DFT results

- Ni3Pt4Co2 (C2/m), (100) surface, 12.2 Å thick layer: PBEsol+DMFT computed band-gap energy 0.00 eV
- Ga2Au2Ba (I4/mmm), (100) surface, 9.1 Å thick layer: DFT-HSE06 computed band-gap energy 0.00 eV
- VZr2Hf2N5 (C2/m): DFT-HSE06 computed band-gap energy 0.00 eV
- ZrVSnSe6 (Cm), sheet, 2 layers: HSE06+D3(BJ) computed band-gap energy 0.00 eV
- Pd2P (Fm-3m), (111) surface, 9.8 Å thick layer: DFT-HSE06 computed band-gap energy 0.00 eV
- MoVF6 (R-3): LDA+U computed band-gap energy 0.50 eV
- Hf2TiRh3 (P4/mmm): DFT-HSE06 computed band-gap energy 0.00 eV
- TaTi3Ru4Ni4Pt4 (Immm): DFT-PBEsol computed band-gap energy 0.00 eV